anatase-phase TiO2 in which tellurium replaces 1 of the titanium atoms in 8 formula units, unstressed by PBEsol (remark: the same calculation in r2SCAN+rVV10 missed its lab check; these methods wrongly put other TiO2 phases below rutile) -> total energy referenced to the rutile polymorph -17.5 meV per formula unit
α-PbO2-type TiO2 with 1 Al and 1 Ta both substituting for Ti per 16 formula units, most stable arrangement identified, cell fully relaxed at 0 GPa by r2SCAN+rVV10 (remark: this method missed its lab check; these methods wrongly put other TiO2 phases below rutile; the α-PbO2-type cell's phonons weren't tested) -> total energy referenced to the rutile polymorph -18.3 meV per formula unit
anatase-phase TiO2 with 1 Ca substituted for Ti and 2 H inserted interstitially in a cell of 16 formula units, most stable arrangement identified, cell fully relaxed at 0 GPa by HSE06 on r2SCAN+rVV10 geometries (remark: the same calculation in r2SCAN+rVV10 missed its lab check; the rutile cell can't hold a distortion that may lower it; these methods wrongly put other TiO2 phases below rutile) -> total energy referenced to the rutile polymorph -82.3 meV per formula unit
Ca-substituted TiO2 in the brookite phase (1 Ca replacing Ti, 1 O vacancy, 8-f.u. cell), most stable arrangement identified, cell fully relaxed at 0 GPa by HSE06 on r2SCAN+rVV10 geometries (remark: the same calculation in r2SCAN+rVV10 missed its lab check; the brookite cell is partly reconstructed; these methods wrongly put other TiO2 phases below rutile; the brookite cell's phonons weren't tested) -> total energy referenced to the rutile polymorph -61.8 meV per formula unit
substitutionally doped TiO2 (α-PbO2 prototype, 8 formula units) with Bi occupying 1 of the Ti sites and F occupying 1 of the O sites, most stable arrangement identified, cell fully relaxed at 0 GPa by r2SCAN+rVV10 (remark: this method missed its lab check; the α-PbO2-type cell is partly reconstructed; these methods wrongly put other TiO2 phases below rutile; the α-PbO2-type cell's phonons weren't tested) -> total energy referenced to the rutile polymorph -38.1 meV per formula unit
α-PbO2-type TiO2 with 1 Zn and 2 Ta both substituting for Ti per 8 formula units, most stable arrangement identified, cell fully relaxed at 0 GPa by HSE06 on r2SCAN+rVV10 geometries (remark: the same calculation in r2SCAN+rVV10 missed its lab check; these methods wrongly put other TiO2 phases below rutile; the α-PbO2-type cell's phonons weren't tested) -> total energy referenced to the rutile polymorph -11.4 meV per formula unit
anatase polymorph of TiO2 with substitution of 1 Ti by Sc and 1 O by F in every 8 formula units, most stable arrangement identified, cell fully relaxed at 0 GPa by PBEsol (remark: the same calculation in r2SCAN+rVV10 missed its lab check; these methods wrongly put other TiO2 phases below rutile) -> total energy referenced to the rutile polymorph -40.3 meV per formula unit
α-PbO2-type TiO2 with 5 Sn for Ti in 8 formula units, one quasi-random cell, stress-free by r2SCAN+rVV10 (remark: this method missed its lab check; these methods wrongly put other TiO2 phases below rutile; the α-PbO2-type cell's phonons weren't tested) -> total energy referenced to the rutile polymorph -6.8 meV per formula unit
baddeleyite-type TiO2 with 3 Hf for Ti in 8 formula units, one quasi-random cell, stress-free by LDA (remark: not checked against measurements; these methods wrongly put other TiO2 phases below rutile; the baddeleyite-type cell's phonons weren't tested) -> total energy referenced to the rutile polymorph -96.3 meV per formula unit
anatase-phase TiO2 with 1 Bi substituted for Ti and 1 H inserted interstitially in a cell of 8 formula units, most stable arrangement identified, cell fully relaxed at 0 GPa by r2SCAN+rVV10 (remark: this method missed its lab check; these methods wrongly put other TiO2 phases below rutile) -> total energy referenced to the rutile polymorph -6.1 meV per formula unit
Sn-substituted brookite TiO2 (1 Sn replacing Ti per 8 formula units), unstressed by PBEsol (remark: the same calculation in r2SCAN+rVV10 missed its lab check; these methods wrongly put other TiO2 phases below rutile; the brookite cell's phonons weren't tested) -> total energy referenced to the rutile polymorph -20.7 meV per formula unit
anatase TiO2 with 1 In for Ti and 1 F for O in 8 formula units, lowest arrangement found, stress-free by PBEsol (remark: the same calculation in r2SCAN+rVV10 missed its lab check; these methods wrongly put other TiO2 phases below rutile) -> total energy referenced to the rutile polymorph -24.6 meV per formula unit
Al-doped, O-deficient anatase TiO2 (2 Al_Ti + 1 V_O in 16 f.u.), single quasi-random supercell, zero stress by r2SCAN+rVV10 (remark: this method missed its lab check; these methods wrongly put other TiO2 phases below rutile) -> total energy referenced to the rutile polymorph 38.3 meV per formula unit
anatase-type TiO2 with 2 substitutional N and 1 vacancy, all on the O sublattice, per 16-formula-unit cell, most stable arrangement identified, cell fully relaxed at 0 GPa by r2SCAN+rVV10 (remark: this method missed its lab check; these methods wrongly put other TiO2 phases below rutile) -> total energy referenced to the rutile polymorph -29.8 meV per formula unit
anatase-type TiO2 with 4 substitutional Ta and 1 vacancy, all on the Ti sublattice, per 12-formula-unit cell, most stable arrangement identified, cell fully relaxed at 0 GPa by r2SCAN+rVV10 (remark: this method missed its lab check; the rutile cell can't hold a distortion that may lower it; these methods wrongly put other TiO2 phases below rutile) -> total energy referenced to the rutile polymorph 0.6 meV per formula unit
Ce-substituted brookite TiO2 (2 Ce replacing Ti per 8 formula units), single quasi-random supercell, zero stress by PBEsol (remark: the same calculation in r2SCAN+rVV10 missed its lab check; the rutile cell is partly reconstructed; these methods wrongly put other TiO2 phases below rutile; the brookite cell's phonons weren't tested) -> total energy referenced to the rutile polymorph -51.5 meV per formula unit
α-PbO2-type TiO2 with 1 Zn for Ti and 1 O vacancy in 12 formula units, lowest arrangement found, stress-free by HSE06 on r2SCAN+rVV10 geometries (remark: the same calculation in r2SCAN+rVV10 missed its lab check; these methods wrongly put other TiO2 phases below rutile; the α-PbO2-type cell's phonons weren't tested) -> total energy referenced to the rutile polymorph 15.7 meV per formula unit
substitutionally doped TiO2 (α-PbO2 prototype, 8 formula units) with Sc occupying 1 of the Ti sites and Cl occupying 1 of the O sites, most stable arrangement identified, cell fully relaxed at 0 GPa by r2SCAN+rVV10 (remark: this method missed its lab check; these methods wrongly put other TiO2 phases below rutile; the α-PbO2-type cell's phonons weren't tested) -> total energy referenced to the rutile polymorph 32.2 meV per formula unit
anatase polymorph of TiO2 with substitution of 1 Ti by Ta and 1 O by N in every 16 formula units, most stable arrangement identified, cell fully relaxed at 0 GPa by r2SCAN+rVV10 (remark: this method missed its lab check; these methods wrongly put other TiO2 phases below rutile) -> total energy referenced to the rutile polymorph -7.2 meV per formula unit
α-PbO2-structured TiO2 with 1 Ba replacing Ti and 1 vacant O site for every 16 formula units, most stable arrangement identified, cell fully relaxed at 0 GPa by r2SCAN+rVV10 (remark: this method missed its lab check; the rutile cell is partly reconstructed; the rutile cell can't hold a distortion that may lower it; the α-PbO2-type cell is partly reconstructed; these methods wrongly put other TiO2 phases below rutile; the α-PbO2-type cell's phonons weren't tested) -> total energy referenced to the rutile polymorph -48.6 meV per formula unit
La-doped, O-deficient anatase TiO2 (2 La_Ti + 1 V_O in 16 f.u.), most stable arrangement identified, cell fully relaxed at 0 GPa by r2SCAN+rVV10 (remark: this method missed its lab check; the rutile cell is partly reconstructed; the rutile cell can't hold a distortion that may lower it; the anatase cell is partly reconstructed; these methods wrongly put other TiO2 phases below rutile) -> total energy referenced to the rutile polymorph -33.0 meV per formula unit
Ce-substituted brookite TiO2 (1 Ce replacing Ti per 8 formula units), unstressed by HSE06 on r2SCAN+rVV10 geometries (remark: the same calculation in r2SCAN+rVV10 missed its lab check; these methods wrongly put other TiO2 phases below rutile; the brookite cell's phonons weren't tested) -> total energy referenced to the rutile polymorph -67.6 meV per formula unit
α-PbO2-type TiO2 with 2 Al for Ti and 1 Mo for Ti in 8 formula units, lowest arrangement found, stress-free by HSE06 on r2SCAN+rVV10 geometries (remark: the same calculation in r2SCAN+rVV10 missed its lab check; these methods wrongly put other TiO2 phases below rutile; the α-PbO2-type cell's phonons weren't tested) -> total energy referenced to the rutile polymorph -28.5 meV per formula unit
anatase TiO2 with 1 V for Ti and 1 N for O in 8 formula units, lowest arrangement found, stress-free by LDA (remark: the same calculation in r2SCAN+rVV10 missed its lab check; these methods wrongly put other TiO2 phases below rutile) -> total energy referenced to the rutile polymorph -25.7 meV per formula unit